Calculated properties

tetragonal Ti2WCu (P4/mmm), (1 1 0)-oriented surface, 4.5 Å slab
functional: r2SCAN
surface energy γ: 2.22 J/m^2

tetragonal Cs2MgBr2Cl2 (I4/mmm)
functional: MACE-MPA-0+D3(BJ) (machine-learned potential)
C44: 4.25 GPa
ω_max(Γ) of the simulation cell: 224.3 cm^-1
ΔH_mix relative to Cs2MgCl4 (I4/mmm) and Cs2MgBr4 (I4/mmm): -12.43 meV/atom
Voigt-Reuss-Hill Poisson ratio ν_VRH: 0.311
polycrystalline longitudinal sound velocity: 2.918 km s⁻¹
transverse wave speed c_T in a polycrystalline solid: 1.528 km s⁻¹

rhombohedral CoNiCu3 (R3m)
functional: AM05
magnetization M: 0.31 μB/atom

rhombohedral B5SbAs4 (R3m), (11-20)-oriented surface, 3.4 Å slab
functional: vdW-DF-C09
ionization potential (IP): 5.38 eV